First-principles data

optB88-vdW predicts that a sheet of Sn2ZrPtTe2S2Se4 (remark: doubtful: it includes the strain energy of another functional's geometry) has a mixing energy relative to isostructural SnPtTeSSe2 and SnZrTeSSe2 sheets of 19.87 meV atom⁻¹.